DFT results

Formula	Space group	System	Functional	Remark	Result
monoclinic HfO2	P21/c	Lu on Hf's site next to a vacancy of O, charge 0, spin 1/2, on the O site with 3 Hf at a mean 2.08 Å, about C1 symmetry, nucleus: Hf with 7 O at 2.04 to 2.25 Å, 3.38 Å from the atom with the most spin	PBEsol on HSE06 geometries	hardly checked against measurements for such a metal; the orbital term is left out, and may be large; the isotropic part lacks core polarization	isotropic hyperfine coupling constant of ¹⁷⁷Hf 18.1 MHz; ¹⁷⁷Hf anisotropic hyperfine parameter b (A∥ = a + 2b) 0.44 MHz
clean MgO(100) surface	-	etch step COF2(g) → COF (on 1 Mg and 1 O) + F (on 2 Mg), with the surface's Mg-O parted (COF2 breaking its C-F bond), 1.41 nm² cell	r2SCAN+rVV10	the product is barely a minimum	μ⊥(products adsorbed) − μ⊥(initial surface) per cell, positive toward the vacuum -0.62 e Å
EtOH adsorbed on α-cristobalite SiO2(101) with 4.9 NH2 per nm²	-	coverage 0.61 per nm², intact	HSE06-D3//r2SCAN+rVV10	not checked against measurements; the surface is metastable, as it has a lower form	electronic adsorption energy ΔE_ads, exothermic negative -0.67 eV
Si (001) (2×1 phase, H-capped elsewhere)	-	band of the symmetric Si-H stretch of SiH3 bonded to Si (one mode per cell) at the reacting site after the step SiH3CH3(g) → SiH3* + CH3* (at the two atoms of one dimer (bare Si and bare Si)), 2.4 nm² cell	DFT (PBEsol)	not checked against measurements; the product may have lower forms	infrared intensity per cell for polarization perpendicular to the surface 24 km/mol
substitutional Ta on W sites at the (112)[1-10] symmetric tilt grain boundary of C11b-WSi2	-	one solute atom per 0.82 nm²	DFT (PBEsol)	not checked against measurements	E_seg,min (from a substitutional site in bulk WSi2, negative if bound) -0.60 eV
fluorinated beta-Ga2O3(010), 11.6 F/nm²	-	ligand transfer F* + TiCl4 → Cl* + TiFCl3, which hands Cl to a top Ga atom (originally bonded to 3 F and 2 O; already with 1 Cl in place of as many F), 1.37 nm² cell	HSE06-D3(BJ)//r2SCAN+rVV10	not checked against measurements; the ligand ends on another atom; the surface is metastable, as it has a lower form	reaction energy from the deepest bound state found to the separated products 1.38 eV
HZO	Pc, monoclinic	interstitial H atom paired with a substitutional Y impurity at the Zr site (H_i–Y_Zr), polar orthorhombic phase, Hf and Zr in alternate (001) planes, charge -1, spin 1/2, about C1 symmetry, nucleus: Zr with 7 O at 2.05 to 2.25 Å, 3.53 Å from the atom with the most spin	DD-PBE0 on HSE06 geometries	not checked against measurements; this charge is never the stable one	quadrupole interaction constant eQV_zz/h for zirconium-91 -22.5 MHz
an O vacancy near the interface of amorphous HfO2 on amorphous In2O3	-	4.1 Å into the amorphous HfO2 from interface 1, at a site bonded to 4 Hf, Fermi level at the VBM of amorphous In2O3, against O2 molecules	r2SCAN meta-GGA	one site in one model; not checked against measurements	formation energy (q = 0) 6.43 eV
interfacial S in the Ir(111)/N-TaN(0001) coincidence interface (N-terminated TaN, WC structure type)	-	one solute atom per 1.02 nm², matched at 16:13 surface cells, rotated by 13.9°, TaN strained by 2.7% and 2.7%	RPBE	the same calculation in r2SCAN missed its lab check; an idealized interface, with no sites tried inside the TaN; the fracture surfaces are metastable	Rice-Wang ΔW_sep per solute, solute retained on the cleaved Ir surface (< 0 embrittling) -2.36 eV
α-gallium nitride	-	substitutional Li impurity at the Ga site paired with a substitutional Al impurity at the Ga site (Li_Ga–Al_Ga), charge -2, atom: Al with 4 N at 1.82 to 1.91 Å, part of the defect	PBEsol ΔSCF on r2SCAN geometries	such values missed their lab check, which had only other elements	Al 2p core-level binding energy shift relative to substitutional Al on the Ga site in charge state 0 -1.00 eV
a Mo vacancy near the interface of h-BN on monolayer MoS2	-	3.1 Å into the monolayer MoS2 from interface 2, at a site bonded to 6 S	HSE06+D3(BJ)	one site in one model; includes a wider rearrangement of the stack; the carrier is trapped on other atoms nearby; not converged with the cell's size; a broken-symmetry spin state; this method missed its lab check	mass-weighted displacement ΔQ between charge states +1 and 0 1.1 amu^½ Å
unsupported 6-cation-layer (001) slab cleaved from ferroelectric o-ZrO2 (Pca21)	-	polar axis c, 1×2 cell, with 2 × (OH⁻ added on the positive face and H⁺ added on the negative face), doped with 1 Zn for Zr and 1 O vacancy per 53 Å² cell, dopants in the outermost cation layer at the polarization's negative face	r2SCAN+rVV10	not checked against measurements	mean change on doping in the bond vectors of cation layer 1, counted from the polarization's positive face 0.01 Å; mean change on doping in the bond vectors of cation layer 2, counted from the polarization's positive face 0.01 Å; mean change on doping in the bond vectors of cation layer 3, counted from the polarization's positive face 0.02 Å; mean change on doping in the bond vectors of cation layer 4, counted from the polarization's positive face 0.07 Å; mean change on doping in the bond vectors of cation layer 5, counted from the polarization's positive face 0.24 Å; mean change on doping in the bond vectors of cation layer 6, counted from the polarization's positive face 0.64 Å
F/Ge(100)-(2×1) with F-Ge-Ge-F dimers	-	etch step F2(g) → F (on a further Ge and a further Ge) + F (on the site's own Ge), with the surface's Ge-Ge parted (the first reaction of F2 near the Ge-Ge back bond of (*Ge)GeF3; once the site has reacted with 2 F2), 1.28 nm² cell	RPBE//r2SCAN+rVV10	not checked against measurements	E_ads = E(surface + reactant) − E(surface) − E(reactant) 0.28 eV; E(product) − E(separated reactants) -4.14 eV
cubic BAs	F-43m	Be on B's site next to interstitial H, in its lowest form at each charge	HSE06 hybrid DFT	the pair may not be bound; not checked against measurements	change in charged-state formation energy at EF = VBM, q = -2, hydrostatic ΔV/V = -1.5% 162 meV; change in charged-state formation energy at EF = VBM, q = -2, hydrostatic ΔV/V = +1.5% -162 meV; formation energy shift for q = -2 at EF = EV under -2% in-plane biaxial strain on (001), energetically preferred orientation 84 meV; formation energy shift for q = -2 at EF = EV under +2% in-plane biaxial strain on (001), energetically preferred orientation -735 meV; formation energy at -1% strain under [110] uniaxial stress relative to the unstrained crystal, charge state -2, energetically most favourable orientation, Fermi level at the valence band maximum -89 meV; formation energy at +1% strain under [110] uniaxial stress relative to the unstrained crystal, charge state -2, energetically most favourable orientation, Fermi level at the valence band maximum -210 meV
unsupported 8-cation-layer (011) slab cleaved from ferroelectric o-ZrO2 (Pca21)	-	polar axis c, with 3 HCl taken up on each face per 38 Å² cell	r2SCAN+rVV10	not checked against measurements; it may have no barrier to the lower form; sensitive to the arrangement of H; only metastable; the k-mesh can miss a band edge	χ (bulk CBM, P⁻ surface) 4.09 eV
a 5-atom Bi cluster on a free monolayer of MoS2, with one top S in 16 missing	-	lowest form found, unreacted with the surface	DFT (PBEsol)	the same calculation in r2SCAN+rVV10 missed its lab check	energy released per atom on forming the adsorbed cluster from free gas-phase atoms (positive if exothermic) 2.71 eV